Computed values

[optPBE-vdW] RhGdSi(110) slab in Pnma, no. 62, film thickness 7.3 Å: net magnetic moment μ = 2.38 μB/atom
[HSE12s] IrTaSi in Pnma, no. 62, substitutional Mn impurity at the Ta site (Mn_Ta), site fraction 1/8: density of states within about 0.4 eV of the Fermi energy = 0.268 states/eV per atom, spin polarisation in the vicinity of the Fermi level = 4.12 %, total spin moment m_s of the cell = 4.042 μB, maximum site-projected spin moment = 4.405 μB
[DFT-r2SCAN] IrCs3F6 in C2/m, no. 12, neutral Cs monovacancy (V_Cs) (9-fold site), 30-atom supercell: average outward relaxation of the first-neighbor shell around the defect = -0.020 angstrom, maximum displacement of a host atom from its unrelaxed position = 1.376 angstrom
[DFT-PBEsol] LaMgSi2 in I41/amd, no. 141: volume = 21.0 Å3/atom
[DFT-r2SCAN] LaKSiSe4 in P21, no. 4, substitutional In impurity at the Si site (In_Si), site fraction 1/4: a-axis length = 7.016 angstrom, lattice constant b = 6.861 angstrom, cell length c = 9.161 angstrom, average nearest-neighbor distance at the 4-coordinate dopant site = 2.558 angstrom, relative change in mean atomic volume = 0.688 %
[r²SCAN+D3(BJ)] Ga4TeSe2S in P3m1, no. 156, substitutional Cl impurity at the S site (Cl_S), site fraction 1/4 (remark: doubtful): substitution energy E_sub = 0.96 eV
[TASK] cubic CaSiO3 perovskite, substitutional Y impurity at the Ca site (Y_Ca), Y doping level: 25% (remark: doubtful: the cell's symmetry or starting geometry may have kept it from a lower structure): calculated width of the largest electronic gap close to E_F = 5.950 eV
[DFT-r2SCAN] ScZr3Mg3 in Cmcm, no. 63: mean bond length at the Sc site for 12-fold coordination = 3.189 angstrom
[DFT (LDA)] kesterite SnZnCu2Se4 in I-4, no. 82: calculated energy gap between occupied and unoccupied states = 0.031 eV
[PET-OMat-S (machine-learned potential)] Rh3Ir in Pm-3m, no. 221, substitutional Co impurity at the Rh site (Co_Rh), site fraction 1/24: substitution energy E_sub = 0.25 eV
[r²SCAN+rVV10] LiCs2PO4 in Cmc21, no. 36, neutral Cs monovacancy (V_Cs) (7-fold site), 32-atom supercell: calculated width of the largest electronic gap close to E_F = 5.181 eV, calculated energy gap between occupied and unoccupied states = 0.000 eV
[DFT-r2SCAN] USbSe in P4/nmm, (100) surface, 6.1 Å film (remark: doubtful: differences from other cells or methods may come from unequal k-meshes, smearings or other settings): maximum site-projected spin moment = 2.512 μB
[DFT-HSE06] Cu2InAlSe4 in I-42m, (100) surface, 8.5 Å film: CBM depth below vacuum = 4.04 eV
[DFT-r2SCAN] Al6NiCo3Ru2 in Pmmm, no. 47, neutral Ni antisite on the Ru site (Ni_Ru), 24-atom supercell: density of states within about 0.4 eV of the Fermi energy = 0.385 states/eV per atom
[DFT-HSE06] CuPdTiHf in P4mm, no. 99 (remark: doubtful: it includes the strain energy of another functional's geometry): formation enthalpy = -0.43 eV per atom
[DFT-PBEsol] In4AuPd(101) slab in P4/mmm, no. 123, film thickness 3.7 Å (remark: doubtful): density of states within about 0.2 eV of the Fermi energy = 0.516 states/eV per atom
[r²SCAN+SOC] Ta3NbV6Si6 in Amm2, Pb substituting for V (14-fold site), 8.33% Pb: density of states within about 0.4 eV of the Fermi energy = 0.660 states/eV per atom
[AM05] Al3CoSc2 in P63/mmc, no. 194, neutral Al antisite on the Co site (Al_Co), 36-atom supercell: density of states within about 0.4 eV of the Fermi energy = 0.757 states/eV per atom
[WC] PtScGe(001) slab in Pnma, no. 62, film thickness 11.1 Å: calculated energy gap = 0.00 eV
[DFT (LDA)] MgGePAs in I212121, no. 24: hole eff. mass (directional harmonic avg.) = 0.200 m_0
[DFT-r2SCAN] AlInS2 in C2, no. 5 (remark: doubtful): m_e* = 0.65 m_0
[DFT-HSE06] MoW4Nb3(110) slab in P4mm, no. 99, film thickness 4.5 Å: calculated energy gap = 0.00 eV
[vdW-DF2] CuPt3(110) slab in P4/mmm, no. 123, film thickness 5.8 Å (remark: doubtful: it includes the strain energy of another functional's geometry): γ_surf = 1.21 J m⁻²
[DFT-PBEsol] Al2Fe3Ti in P4/mmm, no. 123: formation enthalpy = -0.41 eV per atom
[r²SCAN+rVV10] Te in Pm-3m, Sb substituting for Te, 1 in 64: density of states within about 0.4 eV of the Fermi energy = 0.565 states/eV per atom
[DFT (LDA)] PtSeTe in P-3m1, no. 164, neutral Se antisite on the Pt site (Se_Pt) (next to 3 Se and 3 Te), 36-atom supercell: density of states within about 0.4 eV of the Fermi energy = 0.353 states/eV per atom
[DFT-HSE06] NiPtFe, (100) thin film, roughly 8 angstroms thick, using the ordered phase's crystallographic axes, outermost iron atoms replaced by cobalt: work function Φ = 4.61 eV
[DFT-r2SCAN] Ba5SSe4(100) slab in Immm, no. 71, film thickness 9.2 Å: E_vac − E_VBM = 4.08 eV
[PET-OMat-S (machine-learned potential)] InMnGaF6 in P312 (remark: without LO-TO splitting): highest optical phonon frequency at Γ = 469 cm^-1
[r²SCAN+rVV10] Pd16ON31 in R3, no. 146: calculated energy gap between occupied and unoccupied states = 0.000 eV
[DD-r²SCANH] palmierite-type Nb2Ba3O8, substitutional Lu impurity at the Ba site (Lu_Ba) (6-fold site), site fraction 1/12 (remark: doubtful: the k-mesh, or the interpolation on it, may be too coarse): calculated width of the largest electronic gap close to E_F = 5.934 eV, total spin moment m_s of the cell = 1 μB, maximum site-projected spin moment = 0.028 μB
[BLYP] Pt2CuIn in I4/mmm, (100) surface, 8.1 Å film (remark: doubtful: it includes the strain energy of another functional's geometry): γ_surf = 0.76 J m⁻²